Simulation summary

With transition-state theory on r2SCAN-D4//PBE0-D3(BJ), we obtain for the gas-phase reaction Si(nPr)(OMe)3 → SiH(nPr)(OMe)2 + HCHO (remark: not checked against measurements) a log10 k∞ (s⁻¹) at 200 °C of -19.5, a log10 k∞ (s⁻¹) at 300 °C of -13.9 and a log10 k∞ (s⁻¹) at 400 °C of -9.9.
With ωB97X-D3(BJ), we obtain for gaseous Sn(NCO)4⁺ (doublet, cation of: tetrakis(isocyanato)tin) a ZPVE of 1.402 eV.
Calculations on the decomposition of surface-bound CH<sub>3</sub>C(O)<sub>2</sub>CHC(CH<sub>3</sub>)O to surface-bound CH<sub>3</sub>C(O)<sub>2</sub>CHC(CH<sub>2</sub>)O and hydrogen adatom on Mo(110) with RPBE//rev-vdW-DF2 (remark: not checked against measurements) yield a surface reaction energy ΔE, each adsorbate in its own cell of -0.43 eV.
Calculations on the gas-phase dissociation SiH2=NH⁺ → SiH2⁺ + NH (parent molecule: silanimine) with ωB97M-V//ωB97X-D3(BJ) (remark: not checked against measurements) yield a ΔE of dissociation at 0 K of 4.51 eV.
With optB88-vdW//rev-vdW-DF2, we obtain for the reaction SiI3N(C(CH3)(NCH(CH3)2))(CH(CH3)2)* → iPr-amd* + SiI3* on Ni-terminated δ-Ni2Si(100) (axes b < a < c) (iPr-amd: N,N'-diisopropylacetamidinate) (remark: not checked against measurements; a lower, chelated state may have been missed) a surface reaction energy ΔE, each adsorbate in its own cell of -1.86 eV.
Calculations on an interstitial Ta atom (Ta<sub>i</sub>) in CdI2-type HfS<sub>2</sub> with G0W0@r2SCAN + r2SCAN+rVV10 relaxation energies (remark: a lower state may be missing; not converged with the cell's size; spin-orbit coupling matters here, and is left out; less sure for a partly filled d or f shell; an unsure finite-size correction; a charge may not be stable; not checked against measurements) yield a (5+/4+) thermodynamic transition level above the valence band edge of 0.51 eV.
With optB88-vdW//rev-vdW-DF2, we obtain for CHC on N-precovered Rh(111) (4.0 N/nm²) (1.01 nm² cell) (remark: the same calculation in rev-vdW-DF2 missed its lab check on clean surfaces) a formation energy w.r.t. CH<sub>4</sub>(g) + H<sub>2</sub>(g) of 2.94 eV and a shift in adsorption energy vs. the clean surface (positive if weaker) of 0.37 eV.
With DD-r2SCAN, we obtain for a W atom occupying a Hf lattice site (WHf) in monoclinic ordered Hf<sub>0.5</sub>Zr<sub>0.5</sub>O<sub>2</sub> (Pc) (net spin 2 μB at charge -2 and 1 μB at charge -3) (remark: one charge is never the lowest (negative U); the host also self-traps holes; such values missed their lab check) a luminescence band width at 0 K for capture of a hole by the defect with charge -3 of 0.41 eV.